Simulation summary

At the HISS level, Pt6Te7I (space group Cm, no. 8) (closely spaced dopants) shows a density of states within about 0.4 eV of the Fermi level of 0.243 states/eV per atom.
According to r²SCAN, the (101) face of Ta2Sn (space group I4/mmm, no. 139) (9.8 Å thick film) has a mean distance to the nearest neighbour of 2.775 Å, a distance between the film's outermost nuclei of 8.259 Å and a shortest distance between two atoms of 2.680 Å.